Calculated properties

formula	theory	remark	dissociation energy at 0 K [eV]
loss of H⁺ from gas-phase NH₂Cl⁺ leaving neutral NHCl	ωB97M-V//ωB97X-D3(BJ)	not checked against measurements	7.81
gas-phase dissociation GaMe(OH)⁺ → Ga(OH)⁺ + CH3	ωB97M-V//ωB97X-D3(BJ)	not checked against measurements	3.79
dissociation of NbOBr₃⁻ into NbBr₃⁻ and O in the gas phase	ωB97M-V//ωB97X-D3(BJ)	not checked against measurements; unsure, as CCSD(T) disagrees	7.43
dissociation of gaseous HfO(OH)⁻ into HfO and OH⁻	ωB97M-V//ωB97X-D3(BJ)	not checked against measurements	4.50